compound	space group	system	method	lowest optical phonon at the zone centre (negative if imaginary) [cm⁻¹]
SnCdS2	#166	lattice parameters set to PbCdS2 values	DFT-PBEsol	59.70
Pb2OSe	#115	lattice parameters set to Pb2OS values	DFT (LDA)	-140.6
CaPd2Si2	#139	lattice parameters set to YPd2Si2 values	PET-OMAD-S (machine-learned potential)	123.4
Ga2AsBr	#160	+1% biaxial strain in (0001), no Poisson relaxation	DFT (LDA)	36.57
CdHgZn2S4	#156	-	PET-OMAD-S (machine-learned potential)	27.12
Al2Ta	#191	-	DFT-PBEsol	111.7
indium oxyfluoride	#70	[100], [010] shear strain component = +6.75%	PET-OMat-S (machine-learned potential)	-37.45
Ge4S3Te	#166	-	DFT-PBEsol	-106.4